Computed values

| Crystal | System | Method | Remark | Result |
|---|---|---|---|---|
| (111) surface of silicon with one Cl atop every top-layer Si atom | etch step Br2(g) → 2 Br (near the surface, with no covalent bond to it), with none of the surface's bonds parted (the first reaction of Br2 near the Si-Si back bond of (*Si)3SiCl), periodic surface cell, 1.15 nm² in area | RPBE//r2SCAN+rVV10 | not checked against measurements | pre-reaction adsorption energy, negative for a bound state 0.12 eV |
| Si0.5Ge0.5(100)-(2×1) with its dimer atoms each bearing one Cl | etch step (*Ge)(*Si)GeCl2 + Cl(g) → (*Ge)GeCl3 + *Si• (Cl• breaking the Ge-Si back bond, from the Ge side; once the site has reacted with 1 Cl2), at a site where one Ge atom starts bonded to Cl at 2.18, Cl at 2.27, Si at 2.44, Ge at 2.53 Å, 1.22 nm² cell | HSE06-D3(BJ)//r2SCAN+rVV10 | not checked against measurements; includes the strain of a crowded layer; one random arrangement of the alloy; without the halogen atom's spin-orbit coupling | pre-reaction adsorption energy, negative for a bound state -0.33 eV |
| hydroxylated monoclinic ZrO2(001), with 7.5 bridging OH per nm² | reaction O-Hf(C5H5)(NMe2)2* + H2O → O-Hf(C5H5)(NMe2)(OH)* + HNMe2 (co-reactant's ligand exchange; following O-H* + HfCp(NMe2)3 → O-Hf(C5H5)(NMe2)2* + HNMe2; the grafted Hf is bonded to two O and one OH of the surface), 1.07 nm² cell | r2SCAN+rVV10 | not checked against measurements | adsorption energy prior to reaction, negative for binding -0.96 eV; E(separated products) − E(separated reactants) -0.56 eV; energy change from the separated reactants to the separated products, at the energetically preferred site found -1.15 eV; reaction energy from separated reactants to adsorbed products, before desorption -0.70 eV; E_des (product) 0.14 eV |
| otherwise clean AlN(10-10) | reaction Ga(C2H5)3(g) + NH2* → NH(Ga(C2H5)2)* + C2H6(g) (exchange with a surface group; the two bonds swap partners) at a surface Al atom, a neighbouring N bears H, 1.23 nm² cell | rev-vdW-DF2//r2SCAN+rVV10 | not checked against measurements | adsorption energy prior to reaction, negative for binding -1.92 eV; E(separated products) − E(separated reactants) -1.46 eV; reaction energy from separated reactants to adsorbed products, before desorption -1.70 eV; E_des (product) 0.25 eV |
| (101) surface of α-cristobalite SiO2 with 4.9 Q³ silanols per nm² | reaction O-GaEt2* + H2 → O-GaHEt* + C2H6 (co-reactant's ligand exchange; following O-H* + GaEt3 → O-GaEt2* + C2H6; the grafted Ga is bonded to one O and one OH of the surface), simulation box cross-sectional area: 1.63 nm2 | HSE06-D3(BJ)//r2SCAN+rVV10 with a CCSD(T) cluster correction | not checked against measurements | adsorption energy prior to reaction (negative values indicate binding) -0.08 eV; net energy change from isolated reactants to isolated products -0.39 eV; reaction energy from isolated reactants to adsorbed products (before desorption) -0.66 eV; energy cost of releasing the product molecule from the surface into the gas phase 0.27 eV |
| chlorinated α-Al2O3(0001) with 5.1 terminal Cl/nm² and 5.1 bridging OH/nm² | reaction O-H* + GaMe3 → O-GaMe2* + CH4 (first ligand exchange), slab model with a 1.37 nm² lateral cell | ωB97M-V//r2SCAN+rVV10 | not checked against measurements | adsorption energy prior to reaction, negative for binding -0.47 eV |
| bare hex-La2O3(0001) | etch step COF2(g) → COF (on 1 La and 1 O) + F (on 3 La), with the surface's La-O formed (COF2 breaking its C-F bond), simulation box with 1.20 nm² in-plane area | r2SCAN+rVV10 | not checked against measurements; the adsorbed state is a chemically bound adduct; the path starts from an adduct | pre-reaction adsorption energy (negative = favorable) -2.02 eV |
| clean (110) AlAs | reaction H2S(g) → SH* + H* (dissociative adsorption; SH goes to the Al atom and H to the As atom) at two bonded surface atoms (bare Al and bare As), simulation box cross-sectional area: 1.36 nm2 | rev-vdW-DF2//r2SCAN+rVV10 | not checked against measurements | adsorption energy prior to reaction (negative values indicate binding) -1.00 eV; ΔE from reactants at infinite separation to product -1.16 eV |
| otherwise clean InAs(110) | reaction AsH2C(CH3)3(g) + CH3* → AsHC(CH3)3* + CH4(g) (exchange with a surface group; the molecule's H atom bonds to the surface group's C atom, and the rest of the molecule stays on the surface) at a surface In atom, a neighbouring As bears H, 1.57 nm² cell | HSE06-D3(BJ)//r2SCAN+rVV10 | not checked against measurements | adsorption energy prior to reaction, negative for binding -1.26 eV; E(separated products) − E(separated reactants) -1.30 eV; reaction energy from separated reactants to adsorbed products, before desorption -1.57 eV; E_des (product) 0.27 eV |
| (0001) face of 4H-SiC with one hydrogen atom bonded to every surface silicon atom | etch step (*C)3Si• + BCl3(g) → (*C)3SiCl + BCl2(g) (the dangling bond taking Cl from BCl3), simulation box with 0.98 nm² in-plane area | HSE06-D3(BJ)//r2SCAN+rVV10 with a ωB97M-V cluster correction | not checked against measurements; on the hexagonally stacked one of this polytype's two terraces | pre-reaction adsorption energy (negative = favorable) -0.37 eV; net energy change from isolated reactants to isolated products 0.10 eV; reaction energy from separated reactants to adsorbed products -0.21 eV; energy required to desorb the volatile reaction product 0.31 eV |
| F-Ge(100) surface (2×1, 1 F on each dimer atom) | etch step F2(g) → F (on a further Ge and a further Ge) + F (on the site's own Ge), with the surface's Ge-Ge parted (the first reaction of F2 near the Ge-Ge back bond of (*Ge)GeF3; once the site has reacted with 2 F2), simulation box with 1.28 nm² in-plane area | RPBE//r2SCAN+rVV10 | not checked against measurements | pre-reaction adsorption energy (negative = favorable) 0.28 eV; energy of the product state with respect to the non-interacting reactants -4.14 eV |
| hydrogen-terminated diamond (001) (2×1) surface | reaction SiH3(g) + H* → SiH4(g) (abstraction by a radical) at a surface C atom, slab model with a 1.01 nm² lateral cell | RPBE//r2SCAN+rVV10 | not checked against measurements | adsorption energy prior to reaction, negative for binding 0.07 eV; E(separated products) − E(separated reactants) 0.55 eV; reaction energy from separated reactants to adsorbed products, before desorption 0.67 eV; E_des (product) -0.12 eV |
| hydroxylated HfO2 (monoclinic) (-111), 2.3 terminal + 2.3 bridging OH/nm^2 | reaction W(CO)6 → W(CO)5* + CO (neutral ligand's displacement), slab model with a 1.31 nm² lateral cell | ωB97M-V//r2SCAN+rVV10 | not checked against measurements; a more strongly bound state lies off this path | adsorption energy prior to reaction, negative for binding -0.97 eV |
| clean GaAs (110) facet | reaction PH2C(CH3)3(g) → PHC(CH3)3* + H* (dissociative adsorption; PHC(CH3)3 goes to the Ga atom and H to the As atom) at two bonded surface atoms (bare Ga and bare As), slab model with a 1.35 nm² lateral cell | RPBE//r2SCAN+rVV10 | not checked against measurements | adsorption energy prior to reaction, negative for binding -0.23 eV; overall reaction energy, from the separated reactants to the product 0.31 eV |
| (110)-oriented CuCl surface | ligand transfer Cl* + Al(CH3)3 → CH3* + AlCl(CH3)2, which hands CH3 to a top Cu atom (originally bonded to 3 Cl), periodic surface cell, 1.60 nm² in area | RPBE//r2SCAN+rVV10 | not checked against measurements; the whole slab distorted, so it may not be the real surface | pre-reaction adsorption energy, negative for a bound state 0.28 eV; energy change of reaction at infinite separation of reactants and products, using the lowest-energy form of the surface found -0.09 eV |
| β-Si3N4(0001) with 6.0 NH2 and 6.0 NH per nm² | reaction Fe(CO)5 → Fe(CO)4* + CO (neutral ligand's displacement), 1.50 nm² cell | r2SCAN+rVV10 | not checked against measurements | adsorption energy prior to reaction, negative for binding -0.44 eV; E(separated products) − E(separated reactants) 0.57 eV; energy change from the separated reactants to the separated products, at the energetically preferred site found 0.38 eV; reaction energy from separated reactants to adsorbed products, before desorption 0.49 eV; E_des (product) 0.08 eV |
| amorphous form of ZrF4 | ligand transfer F* + Si(CH3)4 → CH3* + SiF(CH3)3, which hands CH3 to a top Zr atom (originally bonded to 6 F), periodic surface cell, 1.39 nm² in area | rev-vdW-DF2//r2SCAN+rVV10 | not checked against measurements; one site of one small amorphous model | pre-reaction adsorption energy, negative for a bound state -0.38 eV; energy of reaction between the separated reactants and the separated products 0.85 eV; reaction energy from the separated reactants to the adsorbed products, before desorption 0.07 eV; reaction energy of the product desorption step 0.78 eV |
| hydroxylated bixbyite In2O3(111) with 3.4 bridging OH/nm² | reaction O-SnBr3* + H2O → O-SnBr2(OH)* + HBr (co-reactant's ligand exchange; following O-H* + SnBr4 → O-SnBr3* + HBr; the grafted Sn is bonded to one O and one OH of the surface), slab model with a 1.78 nm² lateral cell | RPBE//r2SCAN+rVV10 | not checked against measurements | adsorption energy prior to reaction, negative for binding -0.45 eV; E(separated products) − E(separated reactants) 0.65 eV; reaction energy from separated reactants to adsorbed products, before desorption 0.74 eV; E_des (product) -0.09 eV |
| anatase TiO2(001) surface hydroxylated with 4.7 singly coordinated (terminal) OH per nm² | reaction O-H* + Si2Cl6 → O-Si(SiCl3)Cl2* + HCl (first ligand exchange; SiCl3 = trichlorosilyl), slab model with a 1.28 nm² lateral cell | r2SCAN+rVV10 | not checked against measurements; a more strongly bound state lies off this path | adsorption energy prior to reaction, negative for binding -0.64 eV |
| clean InN (11-20) facet | reaction H2O(g) → OH* + H* (dissociative adsorption; OH goes to the In atom and H to the N atom) at two bonded surface atoms (bare In and bare N), slab model with a 1.40 nm² lateral cell | r2SCAN+rVV10 | not checked against measurements | adsorption energy prior to reaction, negative for binding -1.44 eV; overall reaction energy, from the separated reactants to the product -1.64 eV |
| Ge(001)-2x1:Cl | reaction PH3(g) + Cl* → PH2* + HCl(g) (exchange with a surface group; the two bonds swap partners) at a surface Sn atom next to Ge, slab model with a 2.56 nm² lateral cell | RPBE//r2SCAN+rVV10 | not checked against measurements | adsorption energy prior to reaction, negative for binding 0.42 eV; E(separated products) − E(separated reactants) 0.23 eV; reaction energy from separated reactants to adsorbed products, before desorption 0.88 eV; E_des (product) -0.65 eV |
| adsorbate-free Au(111) | reaction WF6 → WF5* + F* (dissociative adsorption), slab model with a 1.16 nm² lateral cell | r2SCAN+rVV10 | not checked against measurements | adsorption energy prior to reaction, negative for binding -0.40 eV |